r²SCAN gives an In atom (bonded to 5 O; 3.65 Å from the defect) at interstitial H (charge -1; as a hydroxyl; nearest metals Ga at 2.5 Å, Zn at 2.6 Å, Ga at 2.6 Å, In at 2.8 Å and Ga at 3.0 Å) in a-InGaZnO4 (cooling rate 270 K/ps) (remark: not checked against measurements; a learned potential made the glass; metals trap two of the electrons, and in HSE06 such forms are almost never as stable as charge +1; includes a lasting rearrangement of the glass; without the cell's charged background, about 0.2 eV higher per unit of positive charge; with the core hole its sign may differ) an initial-state In 1s binding-energy shift (relative to its element's mean in the defect-free film) of -0.33 eV and an initial-state In 1s binding-energy shift (relative to the same atom without the defect) of -0.09 eV.